Calculated properties

We ran GFN1-xTB (tight binding) on monoclinic Si7Ge (space group Cm) and found that its mixing enthalpy (reference states: Si and Ge, both in space group P63/mmc) is -50.13 meV atom⁻¹.